First-principles data

crystal & symmetry & functional & calculated band gap [eV] & experiment \\
\hline
Na3CuO2 & P42/mnm & HSE & 3.00 & - \\
Mn3GeC & #221 & r²SCAN & 0.00 & - \\
PtS-type PtO & - & r²SCAN & 0.00 & PtO (phase not stated): band gap 1.3 eV (anodic passive film on the metal) \\
HgZn2Se3 & #9 & r²SCAN & 0.86 & - \\
ordered CdSe0.25S0.75 & #160 & HSE & 1.68 & - \\
stannite Cu2MgSnSe4 & - & r2SCAN+rVV10 & 0.23 & - \\
VS4I & P-1 & HSE & 0.00 & - \\
Th2N2Te & #139 & r2SCANh & 2.56 & - \\